{"formula": "hydroxylated α-cristobalite SiO2(101) with 4.9 single silanols per nm²", "case": "reaction O-Zr(C5H5)(NMe2)2* + O3 → O-Zr(C5H5)(NMe2)(NMeCH2-OOOH)* (oxidant's insertion; following O-H* + ZrCp(NMe2)3 → O-Zr(C5H5)(NMe2)2* + HNMe2; the grafted Zr is bonded to one O of the surface), surface cell area 1.63 nm²", "xc": "transition-state theory on RPBE//r2SCAN+rVV10", "remark": "not checked against measurements; a higher saddle may lie on the way; a lower path may exist; one determinant describes ozone poorly", "log10 of the rate of crossing the barrier in s⁻¹ (from the gas at 1 Torr, per free site, 100 °C)": 3.5, "log10 of the rate of crossing the barrier in s⁻¹ (from the gas at 1 Torr, per free site, 200 °C)": 2.9, "log10 of the rate of crossing the barrier in s⁻¹ (from the gas at 1 Torr, per free site, 300 °C)": 2.6, "log10 of the rate of crossing the barrier in s⁻¹ (from the gas at 1 Torr, per free site, 400 °C)": 2.4}